We ran r²SCAN+rVV10 on the reaction Ca-O + H2 → Ca-H + H-O of one molecule with one Ca-O bond in CaMgSi₂O₆ with an amorphous structure (at one 2.24 Å bond picked for a low transition state, with the attacked Ca bonded to 5 O, and the leaving O to 1 Si, 1 Mg and 1 Ca at angles of 99° and 107° to the bond, at the transition state) (remark: a learned potential made the glass; other bonds change too; the attacked bond doesn't fully break) and found that its Bader charge of the attacked Ca is 1.58 e, its Bader charge of the leaving O is -1.51 e, its Bader charge of the molecule's attacking H is -0.62 e and its Bader charge of the transferred H is 0.57 e.